Calculated properties

| Crystal | Space group | Method | Remark | Result |
|---|---|---|---|---|
| CoNiTe4 (2L) | - | r²SCAN+rVV10 | this method failed a lab check: work of separation | interfacial work of separation 0.707 J m⁻² |
| ZrN/CdTe (001) | - | r²SCAN with HSE06 band edges | this method failed a lab check: a barrier's change between two contacts on one III–V crystal; this method failed a lab check: a barrier's change between two nitrides or other such compounds on Si or Ge | Schottky barrier to the conduction band 0.859 eV; Schottky barrier to the valence band 0.384 eV |
| BaTe3 | P-42_1m, no. 113 | evGW0 from r²SCAN | - | E_g^dir (evGW₀) 1.85 eV |
| cubic TiRu (110) grown on cubic TaC (100), coincidence cell 2 | - | r²SCAN+rVV10 | - | separation work 3.49 J m⁻²; shortest nearest-neighbour distance across the interface 2.24 Å; contact potential V_c 1.02 eV |
| PbBi2Te4/ZrNCl heterobilayer | - | r²SCAN+rVV10 with HSE06 band edges | this method failed a lab check: barrier for holes | valence band discontinuity ΔE_v (positive if higher in ZrNCl) -1.85 eV |
| cubic Cu3VS4 (110) grown on orthorhombic MoO3 (100), coincidence cell 2 | - | r²SCAN+rVV10 | - | separation work 0.559 J m⁻²; shortest nearest-neighbour distance across the interface 1.83 Å; potential step due to the interface dipole -1.79 eV |
| film of bcc Nb (110) on hexagonal BN (0001) | - | r²SCAN+rVV10 with HSE06 band edges | this method failed a lab check: a barrier's change between two metals on one substrate | Schottky barrier to the conduction band 2.21 eV; Schottky barrier to the valence band 3.31 eV |
| body-centered tetragonal In (001) grown on hexagonal Nb5N6 (10-10), coincidence cell 2 | - | r²SCAN+rVV10 | - | separation work 2.19 J m⁻²; shortest nearest-neighbour distance across the interface 2.46 Å; contact potential V_c 0.529 eV |
| Y3ScO6 | R-3, no. 148 | r2SCAN | - | r2SCAN high-frequency relative permittivity 3.86 |
| film of kagome CoSn (10-10) on palmierite-type Ba3V2O8 (0001), coincidence cell 2 | - | r²SCAN+rVV10 with HSE06 band edges | this method failed a lab check: a barrier's change between two metals on one substrate | Schottky barrier to the conduction band 1.70 eV; Schottky barrier to the valence band 3.64 eV |
| cubic NaF (100) covered by cubic HfO2 (111) | - | r²SCAN+rVV10 with HSE06 band edges | - | valence band discontinuity ΔE_v (positive if higher in HfO2) 3.31 eV; conduction band discontinuity ΔE_c (positive if higher in HfO2) -0.0952 eV |
| monoclinic Zn3Mo2O9 (001) grown on β-TeO3 (11-20) | - | r²SCAN+rVV10 | - | separation work 1.51 J m⁻²; shortest nearest-neighbour distance across the interface 1.89 Å; potential step due to the interface dipole -0.784 eV |
| P63/mmc Ti2AlC(0001) on Cmcm Nb2B3(010) | - | r²SCAN+rVV10 | - | separation work 3.97 J m⁻²; shortest nearest-neighbour distance across the interface 2.71 Å; contact potential V_c 0.549 eV |
| fcc Pt (110) grown on cubic LaZn (110), coincidence cell 3 | - | r²SCAN+rVV10 | - | separation work 4.76 J m⁻²; shortest nearest-neighbour distance across the interface 2.47 Å; contact potential V_c 2.37 eV |
| I41/amd YSi2(103) on P212121 BaGeO3(001) | - | r²SCAN+rVV10 | this method failed a lab check: work of separation | separation work 0.679 J m⁻² |
| fcc Pt (100) grown on orthorhombic GeS (100) | - | r²SCAN+rVV10 | - | shortest nearest-neighbour distance across the interface 2.32 Å; potential step due to the interface dipole 1.62 eV |
| ZrSSe/WS2 heterobilayer | - | r²SCAN+rVV10 | - | E_bind 15.7 meV/Å^2; interlayer distance 3.36 Å; interface dipole barrier 0.0682 eV |
| P4/mmm BaNb7O9(001) on P63mc AlN(10-10) | - | r²SCAN+rVV10 with HSE06 band edges | this method failed a lab check: a barrier's change between two metals on one substrate | Schottky barrier to the conduction band 3.11 eV; Schottky barrier to the valence band 2.53 eV |
| PtSeS/PbI2 heterobilayer | - | HSE06 with r²SCAN's spin-orbit shift | - | calculated band gap of PbI2 2.54 eV; calculated band gap of PtSeS 2.11 eV |
| cubic CsF (100) grown on anti-Ruddlesden–Popper Ca4Bi2O (001) | - | r²SCAN+rVV10 | - | separation work 0.530 J m⁻²; shortest nearest-neighbour distance across the interface 2.22 Å; potential step due to the interface dipole -3.59 eV |
| C15 ScNi2 (110) grown on tetragonal AlGaAs2 (100) [zincblende (110)] | - | r²SCAN+rVV10 | - | shortest nearest-neighbour distance across the interface 2.28 Å; potential step due to the interface dipole -0.386 eV |
| β-Al1.25In0.25Ga0.5O3–β-AlIn0.5Ga0.5O3 heterointerface grown on β-Al1.25In0.25Ga0.5O3(001) | - | a dielectric-dependent hybrid+SOC | this method failed a lab check: barrier for holes | valence band discontinuity ΔE_v (positive if higher in β-Al1.25In0.25Ga0.5O3) -0.339 eV |
| I4/mcm CuAl2(110) on I4/mcm Hf2Si(101) | - | r²SCAN+rVV10 | - | separation work 3.22 J m⁻²; shortest nearest-neighbour distance across the interface 2.45 Å; contact potential V_c 0.857 eV |
| Ge(TeO3)2 | P2_1/c, no. 14 | r2SCAN | - | calculated E_gap 4.48 eV |